- Zr2O3 (space group P-4m2): DFT (PBEsol) magnetization M 0.00 μB/atom
- Fe26Pt3 (space group I4/mmm): r2SCAN meta-GGA (remark: the magnetic order is undecided) magnetization M 2.44 μB/atom